Calculated properties

When Na₄Mn₄P₃N (Pmmn, No. 59) is calculated with r2SCAN meta-GGA, the largest atomic moment is 3.41 μB, the magnetisation is 0.00 T and the lead of parallel spins over the best other order is -590 meV per magnetic atom.
We ran DFT (PBE) on Sc₂Sn (Pnma, No. 62) and found that its density is 4.99 g/cm³, its energy above competing phases is 31 meV/atom, its cohesive energy is 4.38 eV/atom and its states at Fermi level is 0.90 per eV per atom.
We ran r²SCAN+rVV10 on AlH3TeO6 (P1) and found that its magnetic moment is 0.0 μB/atom.
We ran HSE06 hybrid DFT on CuAuI₄ (P2/c, No. 13) and found that its calculated least direct gap is 0.78 eV, its density is 5.54 g/cm³ and its energy above competing phases is 17 meV/atom.